DFT results

According to DFT (r2SCAN), SSc2Se2 (C2/m, No. 12) has a calculated minimum direct band gap of 1.793 eV. According to HSE06+D3, CO2 (Pbcn, No. 60) (under biaxial strain of -1.5% in the (100) plane) has a calculated minimum direct band gap of 8.369 eV. According to MS2, Ag2AsCs4P (Amm2, No. 38) (under biaxial strain of +0.8% in the (100) plane) has a calculated minimum direct band gap of 1.218 eV. At the DFT-PBEsol level, BaP (P-6m2, No. 187) shows a calculated minimum direct band gap of 0.420 eV. According to HSE06@PBE, AuCs3Ge4 (Pmmn, No. 59) (under biaxial strain of -1.2% in the (001) plane) has a calculated minimum direct band gap of 1.423 eV. At the HSE06+D3 level, C10H12As2O4 (P-1) shows a calculated minimum direct band gap of 5.007 eV. At the HSE06+D3(BJ) level, C7H9NO6S (P-1, No. 2) (at p = 1.5 GPa) shows a calculated minimum direct band gap of 4.181 eV. According to HSE06+D3, IF5 (Cmc21) (+1% biaxial strain in the (001) plane) has a calculated minimum direct band gap of 6.630 eV, a strain energy of -0.167 meV per atom and a mean in-plane stress σ_∥ (positive = tensile) of 0.160 GPa.